MgZnO2 (P3m1), neutral Mg vacancy (site 3 of 3), 36-atom cell, from the pure elements
functional: PBE
formation energy: 8.2 eV

Al2NiPt(1 1 0) surface (P4/mmm, no. 123), 6.3 Å film
functional: revPBE
average DOS within approximately ±0.2 eV of the Fermi level: 0.470 states/eV per atom

Al2PAs (P-4m2, no. 115), germanium substitutional on phosphorus (Ge_P), 1 in 8
functional: PBEsol
calculated largest energy gap near the Fermi level: 0.809 eV
calculated energy of the lowest unoccupied state relative to the highest occupied state: 0.000 eV

ThCo2Si2 (I4/mmm), (100) surface, 8.0 Å film
functional: r2SCAN
E_vac − E_F: 4.1 eV